WFe4Al5 in P4/mmm
functional: r²SCAN
unscreened plasma energy of free electrons: 3.24 eV
least unscreened plasma energy over polarisations: 2.72 eV
lowest plasmon: 18.69 eV
plasmonic quality −ε1/ε2 at 633 nm: 0.01
sunlight absorbed by an opaque piece: 41 %
daylight through a 10 nm film: 22 %

SrAgO<sub>2</sub> in P4/mmm, no. 123
functional: r²SCAN
unscreened plasma energy of free electrons: 4.53 eV
least unscreened plasma energy over polarisations: 0.69 eV
lowest plasmon: 2.32 eV
interband onset: 2.16 eV
width of clear window above plasmon: 0.00 eV
plasmonic quality −ε1/ε2 at 633 nm: 0.33

FePt<sub>2</sub>Cu in I4/mmm, no. 139
functional: r²SCAN
unscreened plasma energy of free electrons: 6.30 eV
least unscreened plasma energy over polarisations: 5.92 eV
plasmonic quality −ε1/ε2 at 633 nm: 0.05
sunlight absorbed by an opaque piece: 36 %
daylight through a 10 nm film: 13 %
width of hyperbolic range: 0.00 eV

ZrRhSn in P-62c, no. 190
functional: r²SCAN
unscreened plasma energy of free electrons: 1.94 eV
least unscreened plasma energy over polarisations: 1.03 eV
lowest plasmon: 16.05 eV
sunlight absorbed by an opaque piece: 47 %
daylight through a 10 nm film: 17 %
width of hyperbolic range: 0.00 eV